DFT results

Within r2SCAN+rVV10, a shorted capacitor of polar (Pca21) Hf0.5Zr0.5O2 (111) between Pt(111) electrodes (6 cation planes thick, ordered alloy, fcc Pt strained to fit the film, abrupt single-domain model, polarization counted from cubic fluorite, with W in place of all the outermost cations and 1 O added for each outermost cation at its top interface, polarized away from the top interface, planes counted from the interface that the polarization points away from) (remark: not checked against measurements; an electrode reconstructed; the film became distorted at an interface) is found to have a density of states at the Fermi level in cation plane 1 of 0.82 per eV per cation, a density of states at the Fermi level in cation plane 2 of 0.0087 per eV per cation, a density of states at the Fermi level in cation plane 3 of 0.00038 per eV per cation, a density of states at the Fermi level in cation plane 4 of 0.00015 per eV per cation, a density of states at the Fermi level in cation plane 5 of 0.0023 per eV per cation and a density of states at the Fermi level in cation plane 6 of 0.039 per eV per cation.
a shorted capacitor of tetragonal (P42/nmc) ZrO2 (100) between O-ended IrO2(100) electrodes (8 cation planes thick, clamped to the polar phase's lattice, pseudocubic indices, fourfold axis in the plane along the polar phase's long axis, rutile IrO2 strained to fit the film, single domain, planes counted from an interface, mean of both sides) was studied in r2SCAN+rVV10 (remark: not checked against measurements), where its density of states at the Fermi level in cation plane 1 equals 0.033 per eV per cation, its density of states at the Fermi level in cation plane 2 equals 0.0022 per eV per cation, its density of states at the Fermi level in cation plane 3 equals 0.00018 per eV per cation and its density of states at the Fermi level in cation plane 4 equals 1.6e-05 per eV per cation.
Within r2SCAN+rVV10, a zero-bias MIM junction of FE Hf<sub>0.5</sub>Zr<sub>0.5</sub>O<sub>2</sub>(001) (Pca2_1) with Mo(110) on both sides (thickness 8 cation planes, ordered alloy, bcc Mo electrodes strained onto the film, abrupt single-domain, P with respect to cubic fluorite, polarized bottom→top, an extra O atom sitting between cation planes 6 and 7 counted from the bottom, one per 79 Å², no net cell charge, planes counted from the interface the polarization points away from) (remark: not checked against measurements) is found to have a density of states at the Fermi level in cation plane 1 of 0.085 per eV per cation, a density of states at the Fermi level in cation plane 2 of 0.0046 per eV per cation, a density of states at the Fermi level in cation plane 3 of 0.00024 per eV per cation, a density of states at the Fermi level in cation plane 4 of 2e-05 per eV per cation, a density of states at the Fermi level in cation plane 5 of 4.5e-05 per eV per cation and a density of states at the Fermi level in cation plane 6 of 0.00055 per eV per cation.
a shorted metal-ferroelectric-metal structure of Pca2_1 Hf<sub>0.5</sub>Zr<sub>0.5</sub>O<sub>2</sub>(001) with Ti-terminated TiN(111) as top and bottom electrodes (8 cation planes thick, ordered alloy, rock-salt TiN strained to fit the film, abrupt single-domain model, polarization counted from cubic fluorite, with Mo in place of the metal of the electrode's first plane at its top interface, polarized toward the top interface, planes counted from the interface that the polarization points away from) was studied in r2SCAN+rVV10 (remark: not checked against measurements), where its density of states at the Fermi level in cation plane 1 equals 0.18 per eV per cation, its density of states at the Fermi level in cation plane 2 equals 0.0073 per eV per cation, its density of states at the Fermi level in cation plane 3 equals 0.00078 per eV per cation, its density of states at the Fermi level in cation plane 4 equals 6.3e-05 per eV per cation, its density of states at the Fermi level in cation plane 5 equals 3.3e-05 per eV per cation and its density of states at the Fermi level in cation plane 6 equals 0.00030 per eV per cation.
a tetragonal P4mm PbZr<sub>0.5</sub>Ti<sub>0.5</sub>O<sub>3</sub>(001) ferroelectric capacitor with Ni(001) electrodes under short-circuit boundary conditions (16 cation planes thick, ending in (Zr,Ti)O2 below and PbO above, ordered alloy, fcc Ni strained to fit the film, single domain, polarized toward the top interface, planes counted from the interface that the polarization points away from) was studied in r2SCAN+rVV10 (remark: not checked against measurements), where its density of states at the Fermi level in cation plane 1 equals 0.028 per eV per cation, its density of states at the Fermi level in cation plane 2 equals 0.0047 per eV per cation, its density of states at the Fermi level in cation plane 3 equals 0.0011 per eV per cation, its density of states at the Fermi level in cation plane 4 equals 0.00012 per eV per cation, its density of states at the Fermi level in cation plane 5 equals 3.5e-05 per eV per cation and its density of states at the Fermi level in cation plane 6 equals 4.6e-06 per eV per cation.
Within r2SCAN+rVV10, a zero-bias MIM junction of FE ZrO<sub>2</sub>(111) (Pca2_1) with Ru(0001) on both sides (6 cation planes thick, hcp Ru strained to fit the film, abrupt single-domain model, polarization counted from cubic fluorite, polarized from bottom to top, with one O vacancy just above cation plane 5 from the bottom (by its place in the cubic fluorite), on a site that is fourfold in the bulk, one per 46 Å², neutral cell, planes counted from the interface that the polarization points away from) (remark: not checked against measurements) is found to have a density of states at the Fermi level in cation plane 1 of 0.091 per eV per cation, a density of states at the Fermi level in cation plane 2 of 0.0052 per eV per cation, a density of states at the Fermi level in cation plane 3 of 0.00036 per eV per cation, a density of states at the Fermi level in cation plane 4 of 0.00073 per eV per cation, a density of states at the Fermi level in cation plane 5 of 0.0086 per eV per cation and a density of states at the Fermi level in cation plane 6 of 0.15 per eV per cation.
a shorted MIM capacitor with a wurtzite Al<sub>0.67</sub>Sc<sub>0.33</sub>N(0001) dielectric and Pt(111) electrodes (8 cation planes thick, ordered alloy with zigzag chains of the rarer cation, fcc Pt strained to fit the film, abrupt single-domain model, polarized from bottom to top, with one N vacancy in the layer of cation plane 7 from the bottom, one per 55 Å², neutral cell, planes counted from the interface that the polarization points away from) was studied in r2SCAN+rVV10 (remark: not checked against measurements), where its density of states at the Fermi level in cation plane 1 equals 0.020 per eV per cation, its density of states at the Fermi level in cation plane 2 equals 0.0028 per eV per cation, its density of states at the Fermi level in cation plane 3 equals 0.00033 per eV per cation, its density of states at the Fermi level in cation plane 4 equals 8.2e-05 per eV per cation, its density of states at the Fermi level in cation plane 5 equals 0.00017 per eV per cation and its density of states at the Fermi level in cation plane 6 equals 0.0011 per eV per cation.
a shorted capacitor of tetragonal (P4mm) PbZr0.5Ti0.5O3 (001) between Ni-ended NiAl(001) electrodes (17 cation planes thick, ending in PbO, ordered alloy, CsCl-type NiAl strained to fit the film, abrupt single-domain model, planes counted from the interface that the polarization points away from) was studied in r2SCAN+rVV10 (remark: not checked against measurements), where its density of states at the Fermi level in cation plane 1 equals 0.054 per eV per cation, its density of states at the Fermi level in cation plane 2 equals 0.020 per eV per cation, its density of states at the Fermi level in cation plane 3 equals 0.00085 per eV per cation, its density of states at the Fermi level in cation plane 4 equals 0.00052 per eV per cation, its density of states at the Fermi level in cation plane 5 equals 4.4e-05 per eV per cation and its density of states at the Fermi level in cation plane 6 equals 2.9e-05 per eV per cation.